Computed values

* Au4In5Sn3 (#121): r2SCAN+SOC (remark: doubtful: it includes the strain energy of another functional's geometry) formation energy -0.24 eV/atom
* Pt4Ag (#166): r2SCAN+D3(BJ)-ATM (remark: doubtful: it includes the strain energy of another functional's geometry) formation energy -0.01 eV/atom
* ordered AgBr0.5Cl1.5 (#6), isolated sheet, thickness 1 layer: r2SCAN+D4 formation energy -0.46 eV/atom
* Sn4Cd2Te5S (Cmmm): r2SCAN+SOC formation energy -0.31 eV/atom
* Cr3N (#182): PET-OMat-S (machine-learned potential) formation energy -0.29 eV/atom
* Ag2GeS2Se (Cmc21): r2SCAN formation energy -0.28 eV/atom
* ordered Hf0.5Ti0.5B2 (#119): LDA (remark: doubtful: it includes the strain energy of another functional's geometry) formation energy -1.05 eV/atom
* K2HgTe2 (#12): r2SCAN+D3(BJ)-ATM (remark: doubtful: it relaxed to a cell whose proportions differ from the given one's by over 8%) formation energy -0.86 eV/atom
* AlV3O6 (#8): PBEsol formation energy -2.48 eV/atom
* Sc2Pt4AlSi (#38): r2SCAN+SOC (remark: doubtful: it includes the strain energy of another functional's geometry) formation energy -1.20 eV/atom
* Au3Ag5 (#119): SevenNet-0 (machine-learned potential) formation energy -0.05 eV/atom
* Cu4Hg2Si2Te3S5 (#6): r2SCAN formation energy -0.32 eV/atom
* Cs3AgF4 (#71): WC (remark: doubtful: it includes the strain energy of another functional's geometry) formation energy -2.39 eV/atom
* CsRbNa4Ag6P4 (#10): LDA (remark: doubtful: it includes the strain energy of another functional's geometry) formation energy -0.29 eV/atom
* Hf2SnS5Se (#8), isolated sheet, thickness 1 layer: r2SCAN+D3(BJ) formation energy -1.30 eV/atom
* BeHg3Te4 (P-43m): SevenNet-0 (machine-learned potential) formation energy -0.22 eV/atom
* V2Ru (#63): PBEsol formation energy -0.29 eV/atom
* Ca4Cu8SiGeAs6 (#121): r2SCAN formation energy -0.56 eV/atom
* LaYO3 (#148): HSE06 formation energy -3.64 eV/atom
* CaLa2Pd2 (#127): HSE06 (remark: doubtful: it includes the strain energy of another functional's geometry) formation energy -0.76 eV/atom
* Sc4SiGe3O14 (R-3m): PBEsol formation energy -2.82 eV/atom
* Ti3Pd2 (P4/mmm): r2SCAN+rVV10 (remark: doubtful: it includes the strain energy of another functional's geometry) formation energy -0.45 eV/atom
* LaScTa2O8 (#3): BLYP (remark: doubtful: it includes the strain energy of another functional's geometry) formation energy -3.35 eV/atom
* YRhZnCd3 (#160): SOGGA formation energy -0.23 eV/atom
* MgSnGe2O6 (#146): PBEsol (remark: doubtful: it includes the strain energy of another functional's geometry) formation energy -1.80 eV/atom
* Li2CdGe (#225): r2SCAN formation energy -0.27 eV/atom
* Ru2CoAg (#156): PBEsol formation energy 0.25 eV/atom
* Cs2K2CdAsP (#160): mBEEF formation energy -0.49 eV/atom
* La2Rh3CuGa4 (P-4m2): r2SCAN formation energy -0.75 eV/atom
* Pb3S2I2 (#12): HSE06 formation energy -0.67 eV/atom
* CaYAuSn (#216): r2SCAN+SOC (remark: doubtful: it includes the strain energy of another functional's geometry) formation energy -0.83 eV/atom
* Pt8PdCu2 (#12): PBEsol formation energy -0.07 eV/atom